{"compound": "Li3PrSb2", "space_group": "P-3m1", "method": "r2SCAN meta-GGA", "absorption cross section per unit volume of a small sphere in water from 400 to 700 nm [μm²/μm³]": 12, "absorption cross section per unit volume of a small sphere in water from 700 to 1350 nm [μm²/μm³]": 2.8}
{"compound": "Ti2VNi12Al", "space_group": "P-6m2, no. 187", "method": "r2SCAN meta-GGA", "absorption cross section per unit volume of a small sphere in water from 400 to 700 nm [μm²/μm³]": 8.8, "absorption cross section per unit volume of a small sphere in water from 700 to 1350 nm [μm²/μm³]": 2.1}
{"compound": "CuAg2ZnGa", "space_group": "Imm2, no. 44", "method": "r2SCAN meta-GGA", "absorption cross section per unit volume of a small sphere in water from 400 to 700 nm [μm²/μm³]": 15, "absorption cross section per unit volume of a small sphere in water from 700 to 1350 nm [μm²/μm³]": 3.2}
{"compound": "La3YRu2", "space_group": "C2/m, no. 12", "method": "r2SCAN meta-GGA", "absorption cross section per unit volume of a small sphere in water from 400 to 700 nm [μm²/μm³]": 12, "absorption cross section per unit volume of a small sphere in water from 700 to 1350 nm [μm²/μm³]": 6.6}